Computed values

We ran r²SCAN-D4//ωB97X-D3(BJ) on the product complex of the gas-phase protolysis Ru(acac)3 + HCl → Ru(acac)2Cl + Hacac (doublet; Hacac: acetylacetone (enol), acac: acetylacetonate) (remark: not checked against measurements) and found that its enthalpy at 298 K relative to the separated reactants is -38.7 kJ/mol.

When the initial complex formed between AlH(CH3)(NH2) and NH3 in the gas phase before protolytic cleavage to AlH(NH2)2 and CH4 (calculated as a singlet) is calculated with PBE0-D3(BJ)//ωB97X-D3(BJ) (remark: not checked against measurements), the enthalpy at 298 K relative to the separated reactants is -88.7 kJ/mol.

We ran ωB97M-V//ωB97X-D3(BJ) on the reactant complex of the gas-phase reaction RuCp2 + Si(NH2)(OSiH3)3 → Ru(NH2)Cp + Si(OSiH3)3(cyclo[CHCHCHCHCH]) (singlet; second reactant: a molecular model of an amino group on oxide; surface modeled: silicon oxynitride) (remark: not checked against measurements) and found that its enthalpy at 298 K relative to the separated reactants is -33.7 kJ/mol.

We ran PW6B95-D3(BJ)//ωB97X-D3(BJ) on the product complex of the gas-phase protolysis Sc(Me-amd)3 + H2O2 → Sc(Me-amd)2(OOH) + HMe-amd (singlet; HMe-amd: N,N'-dimethylacetamidine, Me-amd: N,N'-dimethylacetamidinate) (remark: not checked against measurements) and found that its enthalpy at 298 K relative to the separated reactants is -116.9 kJ/mol.

When the product complex of the gas-phase protolysis Mo((CH3)3CN)2(N(CH3)2)2 + HCOOH → Mo((CH3)3CN)2(N(CH3)2)(HCOO) + HN(CH3)2 (calculated as a singlet) is calculated with r²SCAN-D4//ωB97X-D3(BJ) (remark: not checked against measurements), the enthalpy at 298 K relative to the separated reactants is -100.6 kJ/mol.

When the reactant complex of the gas-phase addition MoO2(acac)2 + BCl3 → MoO(BCl2O)(acac)2Cl (singlet; acac: acetylacetonate) is calculated with ωB97M-V//ωB97X-D3(BJ) (ωB97X-V for some structures) (remark: not checked against measurements), the enthalpy at 298 K relative to the separated reactants is -81.1 kJ/mol.

We ran PBE0-D3(BJ)//ωB97X-D3(BJ) on the product complex of the gas-phase reaction MoH2Cp2 + Si(NH2)4 → MoH2(NH2)Cp + Si(NH2)3(cyclo[CHCHCHCHCH]) (singlet; second reactant: a molecular model of an amino group; surface modeled: silicon nitride) (remark: not checked against measurements) and found that its enthalpy at 298 K relative to the separated reactants is 172.7 kJ/mol.

When the initial complex formed between Al(CH3)2Cl and CH3SH in the gas phase before protolytic cleavage to Al(CH3S)(CH3)Cl and CH4 (calculated as a singlet) is calculated with r²SCAN-D4//ωB97X-D3(BJ) (remark: not checked against measurements), the enthalpy at 298 K relative to the separated reactants is -73.1 kJ/mol.

We ran r²SCAN-D4//ωB97X-D3(BJ) on the reactant complex of the gas-phase oxidative addition Rh(acac) + HF → RhH(acac)F (triplet; acac: acetylacetonate) (remark: not checked against measurements; a ground state's spin is unsure) and found that its enthalpy at 298 K relative to the separated reactants is -51.2 kJ/mol.

When an intermediate of the gas-phase oxidative addition MoHCp(CO)2 + CH4 → MoH2(CH3)Cp(CO)2 (singlet, with both the old and the new bonds, off the path) is calculated with r²SCAN-D4//ωB97X-D3(BJ) (remark: not checked against measurements), the enthalpy at 298 K relative to the separated reactants is -43.6 kJ/mol.

We ran PW6B95-D3(BJ)//ωB97X-D3(BJ) on the product complex of the gas-phase ligand exchange CoCl2 + SiH2I2 → CoClI + SiH2ClI (quartet) (remark: not checked against measurements) and found that its enthalpy at 298 K relative to the separated reactants is -81.4 kJ/mol.

We ran PBE0-D3(BJ)//ωB97X-D3(BJ) on an intermediate of the gas-phase protolysis Ru(C2H5)Cp(CO)2 + CH3CH(CH3)OH → Ru(CH3CH(CH3)O)Cp(CO)2 + C2H6 (singlet, in which the incoming O or N is bound to a CO's carbon, off the path) (remark: not checked against measurements) and found that its enthalpy at 298 K relative to the separated reactants is 40.7 kJ/mol.

We ran PBE0-D3(BJ)//ωB97X-D3(BJ) on the post-reaction complex of the ligand exchange RuHF4 + BH3 → RuH2F3 + BH2F in the gas phase (S = 3/2) (remark: not checked against measurements) and found that its enthalpy at 298 K relative to the separated reactants is -67.6 kJ/mol.

When the pre-reaction complex for the gas-phase abstraction reaction RuCl2(CO)3 + CH3 → RuCl(CO)3 + CH3Cl (in the doublet electronic state) is calculated with ωB97M-V//ωB97X-D3(BJ) (remark: not checked against measurements), the enthalpy at 298 K relative to the separated reactants is -92.2 kJ/mol.

We ran r²SCAN-D4//ωB97X-D3(BJ) on the reactant adduct in the vapor-phase ligand-exchange step InH2Cl + BH3 → InH3 + BH2Cl (calculated as a singlet) (remark: not checked against measurements) and found that its enthalpy at 298 K relative to the separated reactants is -127.5 kJ/mol.

When the post-reaction complex of the ligand exchange ReF6 + AlH(CH3)2 → ReHF5 + Al(CH3)2F in the gas phase (in the doublet electronic state) is calculated with ωB97M-V//ωB97X-D3(BJ) (remark: not checked against measurements; strong spin-orbit coupling is left out), the enthalpy at 298 K relative to the separated reactants is -235.7 kJ/mol.

We ran PBE0-D3(BJ)//ωB97X-D3(BJ) on the product complex for the gas-phase abstraction reaction MoF5 + SiCl3 → MoF4 + SiCl3F (triplet electronic state) (remark: not checked against measurements) and found that its enthalpy at 298 K relative to the separated reactants is -266.3 kJ/mol.

When the reactant complex of the gas-phase oxidative addition NbCp(CO)3 + SiH2Cl2 → NbH(SiHCl2)Cp(CO)3 (calculated as a singlet) is calculated with r²SCAN-D4//ωB97X-D3(BJ) (remark: not checked against measurements), the enthalpy at 298 K relative to the separated reactants is -61.5 kJ/mol.

We ran ωB97M-V//ωB97X-D3(BJ) on the reactant adduct in the vapor-phase ligand-exchange step ZrHF3 + AlH3 → ZrH2F2 + AlH2F (calculated as a singlet) (remark: not checked against measurements) and found that its enthalpy at 298 K relative to the separated reactants is -135.0 kJ/mol.

We ran ωB97M-V//ωB97X-D3(BJ) on the pre-reaction complex for the gas-phase abstraction reaction Nb(CH3)3Cl2 + OH → Nb(CH2)(CH3)2Cl2 + H2O (in the doublet electronic state) (remark: not checked against measurements) and found that its enthalpy at 298 K relative to the separated reactants is -54.2 kJ/mol.

When the pre-reactive complex of the gas-phase protonolysis reaction CoCl2 + (CH3)2NNH2 -> Co(CH3N(CH3)NH)Cl + HCl (S = 3/2) is calculated with ωB97M-V//ωB97X-D3(BJ) (remark: not checked against measurements), the enthalpy at 298 K relative to the separated reactants is -132.8 kJ/mol.

When the product complex of the gas-phase protolysis RhCp(CO)2 + HBr → RhBr(CO)2 + CpH (singlet) is calculated with r²SCAN-D4//ωB97X-D3(BJ) (remark: not checked against measurements), the enthalpy at 298 K relative to the separated reactants is -37.8 kJ/mol.

We ran ωB97M-V//ωB97X-D3(BJ) on the reactant complex for gas-phase oxidative addition of Cl2 to RhCl3 to give RhCl5 (calculated as a singlet) (remark: not checked against measurements; a ground state's spin is unsure) and found that its enthalpy at 298 K relative to the separated reactants is -41.5 kJ/mol.

When the initial complex formed between Ga(C2H5)2(CH3O) and CH3OH in the gas phase before protolytic cleavage to Ga(C2H5)(CH3O)2 and C2H6 (calculated as a singlet) is calculated with PW6B95-D3(BJ)//ωB97X-D3(BJ) (remark: not checked against measurements), the enthalpy at 298 K relative to the separated reactants is -55.2 kJ/mol.